Simulation summary

amorphous HfO2 with 6.7 OH per nm², reaction OH* + MeSO3H → O3SMe* + H2O (MeSO3H = methanesulfonic acid), 1.19 nm² cell by r2SCAN+rVV10 (remark: not checked against measurements; one patch of a glass that a learned potential made) → reaction energy from the separated reactants to the adsorbed products -2.15 eV, E(separated products) − E(separated reactants), with the surface annealed -0.79 eV